Computed values

GGA-PBEsol predicts that Heusler LuNi2Sn (Fm-3m) has a B_0 of 135 GPa.
r²SCAN predicts that monoclinic Au3Sc3S3Te2Se (Cm) has an atomic volume of 24 Å^3/atom.
HSE gives monoclinic LaBiO4 (C2/c) (+0.5% [010] uniaxial strain) a calculated min. direct gap of 2.663 eV, a total energy per atom referenced to zero strain of 0.044 meV per atom and an applied uniaxial stress (σ > 0 for tension) of 0.538 GPa.
GLLB-SC gives 2H-aluminum phosphide (-2.25% biaxial (0001) strain at constant perpendicular cell length) a harmonic average of the effective mass of holes over crystal directions of 0.498 mₑ.
GGA-PBEsol predicts that MnPtTe (R3m) (-1.5% uniaxial strain along [1-100]) has an atomic volume of 20 Å^3/atom.
GGA-PBEsol gives tetragonal BaLaFeTaO6 (I-4) a reflectance (589 nm) of 16.52 %, an index of refraction n for 589 nm light of 2.350, an Im(ñ) at 589 nm of 0.196, an index of refraction n for 193 nm light of 2.085 and an Im(ñ) at 193 nm of 1.215.
r²SCAN predicts that rhombohedral Rh4CuAl3 (R-3m) has an E_form of -0.9 eV/atom.
GGA-PBEsol gives trigonal Ag2SnSTe2 (P3m1) an E_form of -0.1 eV/atom.